Si3C (space group P3m1), N substituting for C (site 1 of 3), 8.33% N | GFN1-xTB (tight binding) (remark: doubtful: this method may have relaxed the cell to another structure than the given one) | density of electronic states g(E) within roughly 0.4 eV on either side of the Fermi level 0.219 states/eV per atom
rhombohedral CaMgGe₂Si₂ (space group No. 160) | RPBE | density of electronic states g(E) within roughly 0.4 eV on either side of the Fermi level 0.206 states/eV per atom